LAK + Boltzmann transport with a constant mean free path run on tetragonal LaOs2Si2 (space group I4/mmm, tetragonal), relaxed using the r2SCAN functional (remark: the same calculation in r2SCAN missed its lab check; so anisotropic that a polycrystal's value can lie far from the mean) finished: apparent carrier density from the size of the mean Hall coefficient at 295 K = 1.95 ×10²² cm⁻³, Hall mobility at 295 K per nm of mean free path = 2.01 cm²/(V s)
HSE06 + Boltzmann transport with a constant mean free path run on L12 Pt3Ag (space group Pm-3m), r2SCAN structure (remark: the same calculation in r2SCAN missed its lab check) finished: apparent carrier density from the size of the mean Hall coefficient at 295 K = 5.54 ×10²² cm⁻³, Hall mobility at 295 K per nm of mean free path = 1.55 cm²/(V s)
LAK + Boltzmann transport with a constant mean free path run on anti-NiAs-type rhodium monoboride, relaxed using the r2SCAN functional (remark: the same calculation in r2SCAN missed its lab check) finished: apparent carrier density from the size of the mean Hall coefficient at 295 K = 5.46 ×10²² cm⁻³, Hall mobility at 295 K per nm of mean free path = 0.612 cm²/(V s)
PBEsol + Boltzmann transport with a constant mean free path run on cubic Lu4NiGa12 (space group Im-3m, cubic), relaxed using the r2SCAN functional (remark: the same calculation in r2SCAN missed its lab check; the mean Hall coefficient's sign depends on the scattering that is assumed) finished: apparent carrier density from the size of the mean Hall coefficient at 295 K = 3.91 ×10²² cm⁻³, Hall mobility at 295 K per nm of mean free path = 0.483 cm²/(V s)
r²SCAN + Boltzmann transport with a constant mean free path run on MgCu2-type SrAl2, relaxed using the r2SCAN functional (remark: this method missed its lab check) finished: apparent carrier density from the size of the mean Hall coefficient at 295 K = 1.55 ×10²² cm⁻³, Hall mobility at 295 K per nm of mean free path = 3.03 cm²/(V s)
r²SCAN+SOC + Boltzmann transport with a constant mean free path run on orthorhombic La2Te5 (space group Cmcm, orthorhombic), r2SCAN-relaxed structure, a < c < b (remark: the same calculation in r2SCAN missed its lab check; without dispersion, so weakly bound layers or chains may lie too far apart; the mean Hall coefficient's sign depends on the scattering that is assumed; may not be converged; so anisotropic that a polycrystal's value can lie far from the mean; numerically unsure, as it hardly conducts in one direction) finished: apparent carrier density from the size of the mean Hall coefficient at 295 K = 0.403 ×10²² cm⁻³
r²SCAN + Boltzmann transport with a constant mean free path run on NiSb3 (space group Im-3), r2SCAN structure (remark: this method missed its lab check) finished: apparent carrier density from the size of the mean Hall coefficient at 295 K = 0.836 ×10²² cm⁻³, Hall mobility at 295 K per nm of mean free path = 4.33 cm²/(V s)
HSE06 + Boltzmann transport with a constant mean free path run on tetragonal BaAuSn3 (space group I4mm, tetragonal), relaxed using the r2SCAN functional (remark: the same calculation in r2SCAN missed its lab check; so anisotropic that a polycrystal's value can lie far from the mean) finished: apparent carrier density from the size of the mean Hall coefficient at 295 K = 0.482 ×10²² cm⁻³, Hall mobility at 295 K per nm of mean free path = 4.99 cm²/(V s)